Simulation summary

Within PBEsol, zinc-blende SnGe (remark: without LO-TO splitting) is found to have a highest phonon wavenumber at q = 0 (without LO–TO splitting) of 227 cm^-1.
Within SevenNet-0+D3(BJ) (machine-learned potential), monoclinic HfPtS$_{4}$ (P2/m, no. 10) ((100) biaxial strain, ε = -2.4%) (remark: without LO-TO splitting) is found to have a highest phonon wavenumber at q = 0 (without LO–TO splitting) of 346 cm^-1.
Within PBEsol, tetragonal HgPbSe$_{2}$ (P4/mmm, no. 123) (using the HgPbS$_{2}$ cell parameters) (remark: without LO-TO splitting) is found to have a highest phonon wavenumber at q = 0 (without LO–TO splitting) of 169 cm^-1.
hexagonal WOSe (P$\bar{6}$m2, no. 187) was studied in optB88-vdW (remark: without LO-TO splitting), where its highest phonon wavenumber at q = 0 (without LO–TO splitting) equals 659 cm^-1.
Within PBE, cubic Al$_{3}$In (Pm$\bar{3}$m, no. 221) ((111) biaxial strain, ε = -0.75%) (remark: without LO-TO splitting) is found to have a highest phonon wavenumber at q = 0 (without LO–TO splitting) of 241 cm^-1.
NaAgHgO2 (I4mm) was studied in MACE-MPA-0 (machine-learned potential) (remark: without LO-TO splitting), where its highest phonon wavenumber at q = 0 (without LO–TO splitting) equals 561 cm^-1.
Within PET-OMAD-S (machine-learned potential), monoclinic CuCo$_{2}$AlO$_{4}$ (C2/m, no. 12) (remark: without LO-TO splitting) is found to have a highest phonon wavenumber at q = 0 (without LO–TO splitting) of 619 cm^-1.
Within PBEsol, SnCdS2 (P4/mmm) (+1% uniaxial strain along [100]) (remark: without LO-TO splitting) is found to have a highest phonon wavenumber at q = 0 (without LO–TO splitting) of 201 cm^-1.